Si(001)-(2×1):H surface, band of the rock of SiH2 bonded to two Si (the higher in wavenumber of 2 such; one mode per cell) at the reacting site before the step H* + H* → H2(g) (with both atoms from the first of two neighbouring top atoms that aren't dimerised (SiH-H and SiH-H); each site atom also has an outer H), 2.4 nm² per periodic cell | r2SCAN+rVV10 (remark: less sure, as it couples to atoms that were held) | ω<sub>harm</sub>: 428 cm^-1 | harmonic wavenumber with deuterium substituted for hydrogen: 321 cm^-1